Calculated properties

At the DD-RSH-CAM level, Zn4SnSe5 [Imm2] (+1% biaxial strain in the (001) plane, other dimensions held) shows a computed smallest direct gap of 1.994 eV.